{"compound": "PtPd5 intermetallic", "space_group": "C2/m, No. 12", "system": "(010)-oriented surface, slab thickness = 12.4 Å", "method": "TM", "work function [eV]": 4.92}